Relaxed structures from a DFT study of the Zn vacancy at the Se core of the 30° Shockley partial in ZnSe (F-43m)

They can include metastable forms and reference structures, such as a clean host or a free molecule. Learned potentials proposed many of the starting structures, and made any amorphous part.

The defect in the dipole's cell (Se288Zn287, charge -2), relaxed in r2SCAN:
575
Lattice="21.4935 -19.6491 0.9503 20.2659 19.6491 -1.1305 0 0 16.0278" pbc="T T T"
Se 11.005 9.382 -0.535
Zn 27.239 10.272 -0.531
Se 27.233 12.688 -0.499
Se 15.684 6.105 -0.38
Se 22.664 6.133 -0.351
Zn 24.953 6.982 -0.415
Se 17.985 9.382 -0.38
Se 24.937 9.415 -0.435
Zn 13.325 10.175 -0.44
Zn 20.297 10.21 -0.38
Se 13.353 12.659 -0.437
Se 20.312 12.661 -0.36
Zn 15.684 13.459 -0.367
Zn 22.635 13.504 -0.396
Zn 22.716 3.688 -0.267
Zn 17.986 6.919 -0.347
Se 22.663 15.945 -0.329
Zn 18.076 16.758 -0.279
Se 25.247 -0.425 -0.066
Zn 20.596 0.405 -0.079
Zn 27.488 0.466 -0.091
Zn 13.611 0.353 -0.022
Se 16.147 -3.687 0.143
Se 23.117 -3.685 0.099
Zn 18.426 -2.863 0.087
Zn 25.421 -2.885 0.126
Se 30.2 -3.626 0.234
Se 13.911 -6.963 0.315
Se 27.861 -6.944 0.256
Zn 30.183 -6.136 0.328
Zn 11.564 -2.854 0.352
Zn 9.285 -6.119 0.513
Se 9.265 -3.726 0.561
Zn 32.552 -2.918 0.571
Se 37.226 -3.722 0.655
Zn 4.738 -2.853 0.722
Se 32.764 -0.419 0.848
Se 39.679 -0.429 0.796
Zn 9.338 0.224 0.81
Zn 37.409 0.415 0.85
Se 4.777 -0.413 0.857
Zn 2.534 0.425 0.947
Se 37.579 2.863 1.055
Zn 5.144 3.658 1.191
Zn 33.082 3.794 1.196
Se 9.804 2.743 1.348
Se 33.068 6.205 1.262
Zn 30.739 0.668 1.399
Se 30.752 3.032 1.448
Zn 7.524 6.887 1.415
Se 12.159 6.035 1.531
Zn 28.41 7.034 1.452
Se 28.407 9.449 1.459
Zn 26.093 13.523 1.52
Zn 12.134 3.496 1.563
Se 26.131 6.158 1.584
Zn 14.462 6.867 1.607
Se 14.488 9.356 1.57
Se 21.464 9.394 1.622
Zn 16.804 10.175 1.619
Zn 23.771 10.235 1.575
Se 16.833 12.644 1.635
Se 23.773 12.67 1.6
Zn 19.159 13.473 1.648
Se 16.945 2.845 1.723
Se 23.898 2.856 1.745
Zn 19.23 3.663 1.745
Zn 26.156 3.727 1.66
Se 19.181 6.119 1.663
Zn 21.479 6.946 1.65
Se 19.202 15.93 1.716
Zn 21.54 16.775 1.686
Se 21.787 -0.422 1.938
Se 28.707 -0.409 1.938
Zn 17.127 0.391 1.93
Zn 24.059 0.413 1.919
Se 14.875 -0.43 1.988
Se 24.248 -16.768 2.11
Zn 19.647 -15.948 2.131
Se 19.624 -3.684 2.099
Zn 14.96 -2.862 2.146
Zn 21.918 -2.873 2.088
Se 19.704 -13.495 2.207
Se 26.66 -13.508 2.238
Zn 22.037 -12.68 2.192
Se 22.042 -10.218 2.214
Zn 17.413 -9.386 2.246
Zn 24.369 -9.419 2.235
Se 17.38 -6.948 2.226
Se 24.353 -6.949 2.198
Zn 26.672 -6.157 2.245
Zn 19.681 -6.131 2.181
Se 26.636 -3.677 2.152
Zn 28.957 -2.9 2.194
Zn 15.125 -12.638 2.286
Se 29.014 -10.257 2.329
Se 15.102 -10.211 2.32
Zn 12.752 -6.152 2.34
Se 12.717 -3.752 2.325
Zn 31.336 -9.457 2.404
Se 31.349 -6.955 2.351
Zn 10.459 -9.386 2.464
Se 10.444 -6.978 2.497
Zn 33.685 -6.189 2.512
Se 33.729 -3.702 2.576
Zn 8.155 -2.805 2.567
Se 5.834 -3.71 2.716
Zn 36.085 -2.908 2.661
Se 36.226 -0.438 2.839
Zn 6.045 0.333 2.845
Zn 40.849 0.416 2.814
Se 1.356 -0.417 2.938
Se 8.265 -0.449 2.861
Zn 33.987 0.461 2.874
Zn 36.478 3.718 3.07
Se 6.265 2.824 3.204
Se 34.148 2.886 3.179
Zn 31.912 7.025 3.283
Zn 8.68 3.454 3.372
Se 8.671 6.015 3.417
Se 29.591 6.231 3.442
Zn 29.552 3.828 3.467
Zn 10.984 6.847 3.513
Se 10.999 9.357 3.469
Zn 27.238 10.262 3.476
Se 27.234 12.677 3.51
Se 13.417 2.792 3.628
Se 15.679 6.097 3.624
Zn 24.952 6.977 3.592
Se 17.981 9.377 3.626
Se 24.935 9.409 3.572
Zn 13.319 10.162 3.564
Zn 20.294 10.206 3.626
Se 13.348 12.648 3.568
Se 20.308 12.658 3.647
Zn 15.679 13.453 3.638
Zn 22.63 13.5 3.612
Se 27.334 2.888 3.669
Zn 15.702 3.622 3.698
Zn 22.715 3.686 3.739
Se 22.662 6.13 3.655
Zn 17.983 6.914 3.658
Se 22.657 15.941 3.678
Zn 18.073 16.754 3.728
Se 20.436 2.852 3.762
Se 18.332 -0.421 3.947
Se 25.248 -0.425 3.94
Zn 20.602 0.404 3.927
Zn 27.488 0.465 3.915
Se 11.412 -0.511 3.952
Zn 13.62 0.313 3.983
Se 20.767 -16.778 4.128
Zn 23.119 -15.959 4.117
Se 23.117 -3.685 4.105
Zn 18.437 -2.867 4.098
Zn 25.421 -2.885 4.132
Se 23.174 -13.493 4.195
Zn 18.569 -12.665 4.217
Zn 25.519 -12.701 4.235
Se 18.565 -10.218 4.245
Se 25.528 -10.223 4.246
Zn 20.882 -9.403 4.217
Se 20.859 -6.949 4.189
Zn 16.207 -6.124 4.234
Zn 23.169 -6.145 4.191
Se 16.157 -3.692 4.158
Se 30.199 -3.629 4.24
Se 16.245 -13.492 4.279
Zn 13.944 -9.394 4.34
Zn 27.862 -9.44 4.319
Se 13.918 -6.975 4.341
Se 27.86 -6.948 4.263
Zn 30.182 -6.139 4.334
Zn 11.551 -2.847 4.337
Se 11.628 -10.209 4.452
Zn 9.291 -6.144 4.521
Se 9.267 -3.752 4.552
Zn 32.551 -2.92 4.578
Se 37.223 -3.727 4.661
Zn 4.73 -2.857 4.737
Se 4.794 -0.416 4.847
Se 39.675 -0.432 4.805
Se 32.763 -0.42 4.856
Zn 2.545 0.418 4.949
Zn 37.407 0.413 4.857
Se 37.578 2.861 5.062
Zn 5.147 3.651 5.204
Zn 33.081 3.796 5.204
Se 33.066 6.207 5.271
Zn 30.739 0.669 5.407
Zn 7.535 6.859 5.405
Se 9.892 2.752 5.461
Se 30.752 3.033 5.456
Se 12.177 6.073 5.545
Zn 28.411 7.033 5.46
Se 28.408 9.447 5.467
Zn 26.088 13.507 5.529
Zn 12.2 3.57 5.602
Se 26.131 6.157 5.591
Zn 14.486 6.886 5.618
Se 14.493 9.368 5.578
Se 21.462 9.392 5.628
Zn 16.81 10.181 5.626
Zn 23.769 10.23 5.583
Se 16.835 12.648 5.642
Se 23.768 12.665 5.607
Se 16.947 2.848 5.728
Zn 26.157 3.727 5.667
Se 19.181 6.12 5.669
Zn 21.48 6.945 5.657
Zn 19.16 13.475 5.656
Se 19.203 15.931 5.723
Zn 21.54 16.777 5.695
Zn 10.149 0.249 5.828
Se 23.899 2.857 5.751
Zn 19.235 3.664 5.751
Se 21.791 -0.422 5.945
Se 28.707 -0.409 5.945
Zn 17.141 0.397 5.934
Zn 24.063 0.414 5.926
Se 14.887 -0.434 5.988
Se 24.255 -16.773 6.117
Zn 19.645 -15.948 6.139
Se 19.629 -3.685 6.11
Zn 21.922 -2.873 6.096
Se 19.701 -13.495 6.214
Se 26.663 -13.516 6.239
Zn 22.032 -12.678 6.2
Se 22.04 -10.217 6.221
Zn 24.365 -9.416 6.241
Se 17.383 -6.95 6.236
Se 24.352 -6.946 6.204
Zn 26.67 -6.154 6.249
Zn 19.684 -6.132 6.19
Se 26.636 -3.675 6.157
Zn 14.97 -2.868 6.16
Zn 28.957 -2.899 6.2
Zn 15.125 -12.639 6.297
Se 29.018 -10.279 6.327
Se 15.103 -10.213 6.336
Zn 17.414 -9.388 6.255
Se 12.709 -3.729 6.32
Zn 31.335 -9.464 6.407
Se 31.348 -6.962 6.355
Zn 12.747 -6.14 6.352
Zn 10.463 -9.393 6.473
Se 10.448 -6.984 6.508
Zn 33.684 -6.192 6.517
Se 33.728 -3.705 6.582
Zn 8.138 -2.862 6.554
Se 5.819 -3.726 6.723
Zn 36.085 -2.91 6.668
Se 36.226 -0.44 6.847
Zn 6.032 0.386 6.834
Zn 40.853 0.415 6.818
Se 8.19 -0.532 6.947
Se 1.361 -0.416 6.941
Zn 33.987 0.461 6.881
Zn 36.478 3.716 7.077
Se 6.294 2.847 7.212
Se 34.148 2.886 7.186
Zn 31.912 7.031 7.293
Se 8.676 6.04 7.431
Zn 8.713 3.498 7.453
Zn 29.552 3.83 7.476
Se 29.591 6.234 7.451
Zn 10.992 6.865 7.535
Se 11.002 9.371 7.477
Zn 27.241 10.265 7.485
Se 27.239 12.68 7.519
Se 15.691 6.111 7.635
Zn 24.954 6.979 7.599
Se 17.987 9.385 7.633
Se 24.938 9.411 7.579
Zn 13.323 10.17 7.574
Zn 20.299 10.211 7.634
Se 13.351 12.655 7.576
Zn 15.683 13.457 7.646
Zn 22.634 13.506 7.621
Se 13.445 2.824 7.654
Se 27.334 2.89 7.677
Zn 15.734 3.638 7.718
Zn 22.718 3.688 7.746
Se 22.665 6.132 7.662
Zn 17.995 6.923 7.667
Se 20.312 12.663 7.654
Se 22.663 15.947 7.685
Zn 18.076 16.757 7.737
Se 20.439 2.855 7.769
Se 25.248 -0.423 7.949
Zn 20.608 0.407 7.933
Zn 27.489 0.467 7.923
Se 11.43 -0.444 8.013
Se 18.339 -0.418 7.95
Zn 13.674 0.358 7.974
Se 20.768 -16.779 8.133
Zn 23.12 -15.959 8.124
Se 23.119 -3.683 8.114
Zn 18.439 -2.865 8.105
Zn 25.423 -2.883 8.14
Se 23.174 -13.493 8.199
Zn 18.569 -12.665 8.226
Zn 25.519 -12.701 8.237
Se 25.528 -10.222 8.247
Zn 20.884 -9.402 8.225
Se 20.861 -6.948 8.197
Zn 16.208 -6.124 8.242
Zn 23.171 -6.144 8.199
Se 16.159 -3.691 8.168
Se 30.199 -3.628 8.246
Se 16.247 -13.494 8.287
Se 18.567 -10.218 8.254
Zn 13.941 -9.38 8.349
Zn 27.862 -9.439 8.31
Se 27.86 -6.947 8.263
Zn 30.183 -6.138 8.338
Zn 11.527 -2.844 8.317
Se 13.913 -6.958 8.352
Se 11.628 -10.203 8.466
Zn 9.301 -6.147 8.536
Se 9.264 -3.757 8.557
Zn 32.551 -2.92 8.583
Se 37.226 -3.724 8.668
Zn 4.737 -2.838 8.748
Se 4.799 -0.398 8.846
Se 39.68 -0.43 8.812
Se 32.763 -0.42 8.862
Zn 37.411 0.413 8.864
Zn 2.549 0.419 8.955
Se 37.579 2.861 9.068
Zn 5.15 3.656 9.219
Zn 33.082 3.796 9.211
Se 33.068 6.208 9.278
Zn 30.739 0.67 9.414
Zn 7.523 6.901 9.404
Se 9.904 2.764 9.505
Se 30.752 3.034 9.463
Zn 28.412 7.04 9.469
Se 28.411 9.455 9.477
Zn 26.09 13.516 9.537
Zn 12.205 3.586 9.639
Se 12.184 6.091 9.556
Se 26.133 6.161 9.599
Zn 14.492 6.897 9.629
Se 14.499 9.378 9.586
Se 21.467 9.396 9.636
Zn 16.816 10.188 9.634
Zn 23.773 10.235 9.59
Se 16.84 12.655 9.65
Se 23.772 12.668 9.614
Se 16.96 2.857 9.744
Zn 26.157 3.73 9.675
Se 19.189 6.126 9.678
Zn 21.486 6.95 9.665
Zn 19.166 13.48 9.664
Se 19.21 15.935 9.731
Zn 21.549 16.78 9.705
Se 23.899 2.859 9.759
Zn 19.245 3.67 9.761
Zn 17.149 0.405 9.937
Zn 24.062 0.416 9.935
Se 14.897 -0.423 9.977
Se 21.79 -0.419 9.955
Se 28.708 -0.408 9.952
Se 24.257 -16.769 10.121
Zn 19.647 -15.948 10.145
Se 19.629 -3.683 10.117
Zn 21.922 -2.871 10.104
Zn 10.258 0.273 10.053
Se 19.704 -13.495 10.221
Se 26.663 -13.507 10.24
Zn 22.036 -12.678 10.206
Se 22.043 -10.217 10.228
Zn 24.369 -9.416 10.246
Se 17.384 -6.948 10.244
Se 24.354 -6.947 10.21
Zn 19.685 -6.13 10.198
Se 26.637 -3.675 10.164
Zn 14.953 -2.859 10.161
Zn 28.958 -2.898 10.207
Zn 15.126 -12.638 10.302
Se 15.105 -10.212 10.337
Se 29.015 -10.248 10.326
Zn 17.415 -9.385 10.263
Zn 26.673 -6.154 10.253
Se 12.683 -3.681 10.322
Zn 31.337 -9.45 10.415
Se 31.35 -6.95 10.361
Zn 12.737 -6.093 10.355
Zn 10.463 -9.374 10.487
Se 10.448 -6.965 10.531
Zn 33.686 -6.186 10.524
Se 33.73 -3.699 10.589
Zn 8.142 -2.85 10.573
Se 5.82 -3.72 10.729
Zn 36.087 -2.907 10.675
Zn 6.043 0.41 10.845
Zn 40.86 0.416 10.825
Se 8.178 -0.532 10.945
Se 36.227 -0.437 10.853
Zn 33.988 0.462 10.887
Se 1.369 -0.412 10.95
Zn 36.479 3.717 11.084
Se 6.305 2.871 11.212
Se 34.15 2.886 11.192
Zn 31.913 7.031 11.299
Se 8.667 6.109 11.419
Zn 8.739 3.584 11.495
Zn 29.552 3.831 11.482
Se 29.592 6.235 11.458
Zn 10.994 6.886 11.547
Se 11.006 9.391 11.483
Zn 27.244 10.281 11.493
Se 27.247 12.697 11.526
Se 15.698 6.122 11.643
Zn 24.956 6.985 11.607
Se 17.992 9.391 11.641
Se 24.942 9.418 11.586
Zn 13.328 10.18 11.582
Zn 20.304 10.217 11.642
Se 13.354 12.663 11.583
Zn 22.64 13.513 11.628
Se 13.452 2.834 11.662
Se 27.334 2.89 11.684
Zn 15.726 3.648 11.728
Se 22.667 6.136 11.671
Zn 17.999 6.929 11.675
Se 20.317 12.668 11.662
Zn 15.686 13.461 11.654
Se 22.675 15.953 11.694
Zn 18.078 16.759 11.742
Se 20.441 2.857 11.78
Zn 22.719 3.691 11.755
Zn 13.624 0.332 11.946
Zn 20.601 0.408 11.943
Zn 27.488 0.467 11.93
Se 18.33 -0.415 11.961
Se 25.248 -0.424 11.956
Se 20.769 -16.777 12.139
Zn 23.121 -15.958 12.127
Se 23.119 -3.684 12.121
Zn 18.429 -2.861 12.109
Zn 25.423 -2.884 12.147
Se 11.395 -0.331 12.148
Se 23.177 -13.491 12.205
Zn 18.571 -12.664 12.232
Zn 25.523 -12.7 12.244
Zn 20.886 -9.402 12.232
Se 20.862 -6.948 12.204
Zn 16.204 -6.113 12.246
Zn 23.172 -6.145 12.207
Se 16.148 -3.682 12.17
Se 16.248 -13.492 12.293
Se 18.569 -10.218 12.26
Se 25.53 -10.22 12.254
Zn 13.942 -9.377 12.347
Zn 27.861 -9.428 12.319
Se 13.914 -6.958 12.338
Se 27.861 -6.938 12.271
Zn 30.184 -6.134 12.347
Se 30.2 -3.624 12.253
Zn 11.499 -2.7 12.326
Se 11.63 -10.203 12.472
Zn 9.301 -6.088 12.556
Se 9.26 -3.702 12.598
Zn 32.553 -2.917 12.591
Se 37.228 -3.72 12.675
Zn 4.751 -2.821 12.757
Se 39.681 -0.428 12.817
Se 4.815 -0.386 12.87
Se 32.764 -0.418 12.869
Zn 37.411 0.415 12.87
Zn 2.563 0.418 12.966
Se 37.58 2.863 13.075
Zn 5.146 3.645 13.214
Zn 33.083 3.796 13.217
Se 33.069 6.207 13.283
Zn 30.739 0.67 13.421
Zn 7.517 6.919 13.407
Se 9.847 2.742 13.45
Se 30.753 3.034 13.469
Zn 28.412 7.039 13.474
Se 28.41 9.454 13.482
Zn 26.105 13.554 13.537
Zn 12.094 3.562 13.59
Se 12.184 6.09 13.556
Se 26.133 6.16 13.606
Zn 14.483 6.897 13.632
Se 14.5 9.381 13.592
Se 21.471 9.401 13.643
Zn 16.816 10.189 13.641
Zn 23.778 10.247 13.596
Se 23.786 12.683 13.62
Zn 26.157 3.729 13.682
Se 19.187 6.125 13.686
Zn 21.485 6.953 13.672
Se 16.84 12.656 13.657
Zn 19.166 13.48 13.669
Se 19.208 15.936 13.737
Zn 21.547 16.78 13.707
Se 16.953 2.851 13.75
Se 23.899 2.858 13.767
Zn 19.236 3.668 13.77
Zn 17.117 0.393 13.947
Zn 24.059 0.415 13.941
Se 14.867 -0.418 13.996
Se 21.787 -0.42 13.961
Se 28.708 -0.408 13.959
Se 24.251 -16.769 14.126
Se 19.624 -3.682 14.121
Zn 21.918 -2.872 14.11
Zn 19.648 -15.948 14.151
Se 19.705 -13.495 14.228
Se 26.663 -13.509 14.247
Zn 22.039 -12.679 14.213
Se 22.045 -10.218 14.235
Se 17.381 -6.946 14.247
Se 24.355 -6.948 14.219
Zn 19.682 -6.129 14.203
Se 26.637 -3.676 14.173
Zn 28.958 -2.898 14.215
Zn 14.935 -2.847 14.168
Zn 15.126 -12.636 14.307
Se 15.104 -10.209 14.34
Se 29.013 -10.233 14.337
Zn 17.414 -9.383 14.267
Zn 24.371 -9.418 14.255
Zn 26.674 -6.155 14.265
Zn 12.745 -6.104 14.343
Se 12.681 -3.706 14.294
Zn 31.339 -9.447 14.425
Se 31.351 -6.947 14.37
Zn 10.462 -9.377 14.489
Se 10.45 -6.969 14.529
Zn 33.687 -6.184 14.533
Se 33.731 -3.698 14.597
Zn 8.187 -2.69 14.635
Se 5.866 -3.678 14.737
Zn 36.087 -2.906 14.682
Se 8.279 -0.318 14.692
Zn 40.856 0.417 14.831
Se 36.228 -0.436 14.86
Zn 6.057 0.358 14.926
Zn 33.989 0.462 14.894
Se 1.364 -0.412 14.955
Zn 36.479 3.718 15.09
Se 6.271 2.867 15.226
Se 34.15 2.886 15.199
Zn 8.691 3.621 15.339
Zn 31.913 7.028 15.304
Se 8.656 6.128 15.43
Zn 29.552 3.829 15.489
Se 29.592 6.232 15.463
Zn 10.993 6.874 15.538
Se 13.419 2.811 15.636
Se 27.334 2.889 15.69
Zn 15.7 3.628 15.725
Se 20.438 2.854 15.786
Se 11.46 -0.555 15.951
Se 18.325 -0.418 15.966
Se 20.769 -16.777 16.148
Zn 23.122 -15.958 16.134
Se 23.179 -13.492 16.214
Zn 18.571 -12.664 16.238
Zn 20.885 -9.402 16.238
Se 20.86 -6.948 16.21
Zn 23.171 -6.145 16.213
Se 16.248 -13.491 16.299
Zn 25.527 -12.703 16.251
Se 18.567 -10.217 16.266
Se 25.531 -10.223 16.265
Zn 27.863 -9.436 16.338
Zn 16.201 -6.118 16.253
Zn 13.942 -9.382 16.352
Se 11.629 -10.207 16.475
